{"formula": "orthorhombic Cr1 In1 S4 Zn1", "sg": "Imma, #74", "xc": "r2SCAN", "electric field gradient (EFG) V_zz at zinc nuclei [×10²¹ V/m²]": 0.25, "EFG asymmetry (Zn)": 0.95, "absolute value of eQV_zz/h at the zinc nucleus [MHz]": 0.724, "highest pure quadrupole resonance frequency of zinc [MHz]": 0.193, "electric field gradient (EFG) V_zz at indium nuclei [×10²¹ V/m²]": 3.08, "EFG asymmetry (In)": 0.02}
{"formula": "Mg3Ag7Zn2", "sg": "I4/mmm", "xc": "r2SCAN", "position of the reflectivity dip [nm]": 550, "reflectance at the local minimum of the reflection spectrum [%]": 67}
{"formula": "orthorhombic Pt1 Sn2 Y1", "sg": "Cmcm, #63", "xc": "r2SCAN", "interband contribution to ε_2 at 3 eV": 15, "interband contribution to ε_2 at 5 eV": 7.6}
{"formula": "orthorhombic In1 Sn3 Sr1", "sg": "Pnma, #62", "xc": "r2SCAN", "resistivity–mean free path product along the worst axis [×10⁻¹⁶ Ω m²]": 24.3}